DFT results

r²SCAN gives Cu$_{12}$GeV$_4$S$_{16}$ (R3m, #160) a theoretical electronic band gap of 0.1 eV.
r²SCAN+U gives CoPtGa$_2$O$_6$ (P$\bar{1}$, #2) a volume per atom of 11 Å3/atom.
r²SCAN+rVV10 gives LiScCrAs$_2$ (Pnma, #62) an enthalpy of formation of -0.8 eV atom⁻¹.
r²SCAN gives MnCoB$_2$ (Pmma, #51) a compression modulus of 262 GPa.
r²SCAN predicts that PtGe$_2$ (Fm$\bar{3}$m, #225) (spin polarization neglected) has a compression modulus of 130 GPa.
r²SCAN+rVV10 gives Cu$_2$SnPS$_4$F (P4/nmm, #129) a crystal density of 4.06 g/cc, an energy above the convex hull of competing phases of 291 meV per atom, a cohesive energy of 3.62 eV atom⁻¹ and a DOS at the Fermi level of 0.31 per eV per atom.
HSE06 gives CaS$_3$O$_9$ (C2, #5) an enthalpy of formation of -1.6 eV atom⁻¹.
r²SCAN gives VO(PO4) (Cmcm) a net magnetic moment μ of 0.0 Bohr magnetons per atom.
r²SCAN predicts that Ca$_3$AgCoFe$_3$O$_{12}$(0001) (R3, #146) has a γ$_{surf}$ of 1.0 J m⁻².
r²SCAN+rVV10 predicts that ZrO(CO$_3$) (P$\bar{1}$, #2) has a net magnetic moment μ of 0.0 Bohr magnetons per atom.
r²SCAN predicts that Zr$_2$W$_3$B$_3$ (C2/m, #12) has a volume per atom of 13 Å3/atom.
r²SCAN+rVV10 predicts that CuS (R$\bar{3}$m, #166) has an enthalpy of formation of -0.3 eV atom⁻¹. In experiments on CuS (covellite, P63/mmc), the formation enthalpy is -53.1 kJ/mol (298.15 K).